compound & symmetry & system & theory & remark & result \\
\hline
perovskite SrHfO3 with 2 Sc for Hf and 1 O vacancy in 8 formula units & - & lowest arrangement found, stress-free, space group Pm & LDA & not checked against measurements & computed bandgap energy 3.13 eV \\
gas-phase negative ion formation via e⁻ + IrOF$_{2}$ → IrOF⁻ + F & - & - & r2SCAN-D4//ωB97X-D3(BJ) & not checked against measurements & thermochemical onset at 0 K 1.16 eV \\
capacitor at V = 0 (film: wurtzite Al$_{0.67}$Sc$_{0.33}$N (0001), both electrodes: TiN (111) with Ti termination) & - & 8 cation planes thick, ordered alloy with zigzag chains of the rarer cation, rock-salt TiN strained to fit the film, abrupt single-domain model, with 1 N added for each outermost cation at its top interface, polarized toward the top interface & RPBE on r2SCAN+rVV10 geometries & not checked against measurements; the electrode is strained by up to 5.6% & top-contact Schottky barrier for electrons minus that of the stoichiometric contact 0.21 eV \\
α-AlF$_{3}$ (01$\bar{1}$2) surface with one additional AlF$_{3}$ unit on it & - & reaction Al* + 3 F* + NH3(g) → AlF3(NH3)(g) at the added Al atom (originally bonded to 5 F), 1.92 nm² slab cell & RPBE//r2SCAN+rVV10 & not checked against measurements & overall reaction energy, normalised to the number of atoms removed 0.32 eV \\
amorphous HfO2 with 6.7 F per nm² & - & reaction Hf* + 4 F* + Si(CH3)3(OCH3)(g) → Hf vacancy + HfF3(OCH3)(g) + SiF(CH3)3(g) at a top Hf atom (originally bonded to 5 F and 1 O), 1.19 nm² cell & RPBE//r2SCAN+rVV10 & r2SCAN+rVV10 missed its lab check on which materials etch; one patch of a glass that a learned potential made; the surface is metastable, as it has a lower form & overall reaction energy, normalised to the number of atoms removed 1.32 eV \\
a-SiOCN (11 at.% H, Si$_{40}$O$_{40}$N$_{18}$C$_{10}$H$_{14}$ supercell) & - & one Ne atom, lowest-energy site in one cell, centered 2.88 Å from the nearest atom of the pristine glass, shortest contact Ne–H 2.87 Å & PBE0-D3(BJ) on r2SCAN+rVV10 geometries & not checked against measurements; the glass is a bond-switching model & insertion energy (from the gas phase, negative when bound) -0.08 eV \\
C$_{2}$H$_{2}$(a) → CHC(a) + H(a) on the Ir(211) facet & - & - & r2SCAN+rVV10//rev-vdW-DF2 & the same calculation in rev-vdW-DF2 missed its lab check & E$_{TS}$ − E$_{IS}$, with the adsorbed reactant as initial state 0.50 eV; transition-state energy relative to the gas-phase reactant -3.32 eV \\
organosilicate glass (SiCOH) with two methyl groups to three Si (modelled as Si27C18O45H54) & - & reaction Si-O + H2 → Si-H + H-O of one molecule with one Si-O bond, at one 1.64 Å bond picked for a low transition state, with the attacked Si bonded to 3 O and 1 C, and the leaving O to 2 Si at an angle of 127° to the bond & PBE0-D3(BJ) on r2SCAN+rVV10 geometries & the same calculation in r2SCAN+rVV10 missed its lab check on reaction energies; the glass is a bond-switching model & E(product) − E(empty glass) − E(free molecule) 0.98 eV \\
Cl/AlN(10$\bar{1}$0) with 8.6 Cl atoms nm⁻² adsorbed on the originally clean surface & - & reaction 1/2 Cl2(g) → Cl(surface), 0.93 nm² slab cell & rev-vdW-DF2//r2SCAN+rVV10 & not checked against measurements; a rebuilt layer, which a real surface needn't reach & coverage-averaged reaction energy, 0 → this coverage -1.52 eV; mean differential reaction energy over the coverage step from 6.5 per nm² to this coverage 0.38 eV \\
Σ53 (6-41)[11-2] symmetric tilt grain boundary in fcc Al & - & - & RPBE & not checked against measurements & work of separation, W$_{sep}$ 1.38 J/m² \\
Al$_{3}$Sc & Pm$\bar{3}$m & W at the Sc position (WSc) & optB86b-vdW on r2SCAN geometries & not checked against measurements & solution energy of W relative to bulk W and bulk Sc 2.36 eV \\
Si$_{2}$N$_{2}$O & Cmc2$_{1}$ & H in an interstitial position (H$_{\mathrm{i}}$), charge +1, atom: Si with 1 O at 1.61 Å and 3 N at 1.70 to 1.83 Å, 2.2 Å from the defect & HSE06 ΔSCF on r2SCAN geometries & such values missed their lab check; the frozen core may make Si's shifts 10 to 20% too large & Si 2p core-level binding energy shift from the defect-free crystal 1.25 eV \\